Calculated properties

1. SnPtS4 [P2/m]: PBE+D3(BJ) theoretical band gap 0.70 eV
2. GeSiO4 [P21, #4], (001) biaxial strain, ε = +1.5%: B3LYP theoretical band gap 6.05 eV
3. ZnO [P63/mmc]: GW (G0W0 from PBE) theoretical band gap 1.90 eV; vs experiment: ZnO (hexagonal): band gap = 3.3 eV (4 K, direct)
4. Al2AsSb [C222, #21], uniaxially strained by -1.5% along [100]: HSE06@PBE theoretical band gap 1.70 eV